DFT results

the aqueous cleavage of the Si-O bond of SiF3-OGe(OH)3 (a cluster model of SiGe's oxide) by H3PO4, 3 further explicit waters, etchant at 1 mol/L, associative path / r2SCAN-D4/SMD//B3LYP-D4 (remark: this method missed its lab check; the change with temperature is unreliable) / log10 of the pseudo-first-order Eyring rate constant per bond in s⁻¹ at 80 °C and 1 mol/L etchant: 6.8 / log10 of the pseudo-first-order Eyring rate constant per bond in s⁻¹ at 160 °C and 1 mol/L etchant: 5.6
HF-promoted Si–N hydrolysis of the silicon nitride model cluster Si(OH)3-NHSiH3 in water, associative pathway, 3 additional explicit waters, etchant concentration 1 mol/L / ωB97M-V/C-PCM//B3LYP-D4 (remark: this method missed its lab check; the change with temperature is unreliable; ωB97M-V's Si-N barriers are far below those from measured etch rates) / log10 of the pseudo-first-order Eyring rate constant per bond in s⁻¹ at 80 °C and 1 mol/L etchant: 3.8
acidic hydrolysis of Si(OSiH3)2(OH)-NHSiH3 (a SiON cluster model) at the Si-N bond by H3O⁺ in aqueous solution, associative pathway, 3 additional explicit waters, etchant concentration 1 mol/L / LC-ωPBE-D3(BJ)/SMD//B3LYP-D4 (remark: this method missed its lab check; the change with temperature is unreliable; ωB97M-V's Si-N barriers are far below those from measured etch rates) / log10 of the pseudo-first-order Eyring rate constant per bond in s⁻¹ at 80 °C and 1 mol/L etchant: 3.4 / log10 of the pseudo-first-order Eyring rate constant per bond in s⁻¹ at 160 °C and 1 mol/L etchant: 3.3
oxidation of the Ge–Si bond in the SiGe cluster model GeH(SiH3)(OH)-SiH3 by H2O2 in aqueous solution, multistep oxidation in 1 M etchant with 3 extra explicit solvent waters / r2SCAN-D4/SMD//B3LYP-D4 (remark: this method missed its lab check; the change with temperature is unreliable; ωB97M-V's barriers for Ge and SiGe are far above those from measured etch rates) / log10 of the pseudo-first-order Eyring rate constant per bond in s⁻¹ at 80 °C and 1 mol/L etchant: 1.1